crystal; system; method; remark; solution energy (taking up wurtzite BeO and giving off monoclinic HfO2) [eV per Be]; doping-induced shift of the dopant-side vacuum level relative to the far-side vacuum level [eV]
unsupported (1̄11) nanosheet comprising 6 cationic layers of m-HfO₂ (P21/c); Be-doped in the top cation layer, 1 Be on Hf sites and 1 oxygen vacancy per 44 Å², unpassivated; LDA on r²SCAN+rVV10 geometries; not checked against measurements; 1.178; 0.29